DFT results

DFT-r2SCAN gives an Al-for-Ti substitution in tetragonal lead titanium oxide (remark: this charge state isn't settled) a nearest-neighbour Al–O distance, charge state +1 of 1.83 angstrom and an off-center displacement of Al (charge state +1) of 0.11 angstrom.